Compound & System & Functional & Remark & Nuclear quadrupole coupling constant C_Q of ⁶⁷Zn [MHz] & Quadrupolar asymmetry parameter η$_{Q}$ \\
\hline
amorphous Ga-Zn oxide (Ga:Zn = 1:5) & Zn atom (bonded to 4 O at 1.90 to 2.12 Å), defect-free, quenched sample 5 & r²SCAN & such values missed their lab check; a learned potential made the glass & 23.9 & 0.61 \\
amorphous oxide of Ga and Zn in the atomic ratio 1:1 & Zn atom (bonded to 4 O at 1.85 to 2.03 Å), sample 3, generated by quenching, no defect introduced & r²SCAN & such values missed their lab check; a learned potential made the glass & -25.1 & 0.76 \\